With PBEsol ΔSCF on r²SCAN+rVV10 geometries, we obtain for an N atom (bonded to 2 C and Si, and to Si of the surface) of intact adsorbed SiH3(NMe2) on bare Pnma-NiSi(010) (shortest cell edge along b) (adsorbed at an areal density of 0.89/nm²) (remark: not checked against measurements; the thin slab distorts; the surface is metastable, as it has a lower form) a core-level N 1s binding-energy shift (relative to N bonded to 2 C and Si in gaseous SiH3(NMe2), after adding the adsorbate-free surface's work function) of 0.43 eV.
With RPBE ΔSCF on r²SCAN+rVV10 geometries, we obtain for an N atom (bonded to 2 C and Ta; N-C 1.45 Å, N-Ta 1.98 Å) of intact adsorbed Ta(NMe2)5 on clean C54-TiSi₂(001) (adsorbed at an areal density of 0.64/nm²) (remark: not checked against measurements; the thin slab distorts; the surface is metastable, as it has a lower form; at best metastable, as a reacted form is lower; the hole is probably overscreened in this small cell; a charge-transfer final state, so the main line may lie higher) a core-level N 1s binding-energy shift (relative to N bonded to 2 C and Ta in gaseous Ta(NMe2)5, 1.45, 1.45 and 1.98 Å from its heavy neighbours, after adding the adsorbate-free surface's work function) of -0.13 eV.
With HSE06 ΔSCF, we obtain for an N atom (bonded to 2 Si at 1.72 Å and 1 Ga at 1.90 Å; 2.8 Å from the defect's centre; 1.2 Å into the amorphous Si3N4 from the interface at the Ga face (0001) of GaN) at an N dangling bond (backed by two Si and one Ga) (charge 0; spin moment 1 μB; 1.3 Å into the amorphous Si3N4 from the interface at the Ga face (0001) of GaN) in a stack of Si₃N₄/GaN stack with interfaces on the polar GaN faces (remark: atoms' shifts narrowly missed their lab check; one small model of the interface; the mean of any spin-split line; the carrier is trapped on other atoms nearby) a N 1s core-level shift relative to the same atom in the defect-free structure of -0.01 eV.
With HSE06 ΔSCF, we obtain for an N atom (bonded to 1 Si at 1.89 Å and 3 Ga at 1.95 to 1.98 Å; bonded to the added Si; 1.6 Å into the GaN from the interface at the Ga face (0001) of GaN) at a Ga dangling bond (backed by three N) with Si in place of the Ga (charge 0; 0.7 Å into the GaN from the interface at the Ga face (0001) of GaN) in a stack of Al2SiO5 on GaN(0001) (remark: atoms' shifts narrowly missed their lab check; one small model of the interface) a ΔBE(N 1s) vs. the interior average of defect-free GaN of 0.20 eV.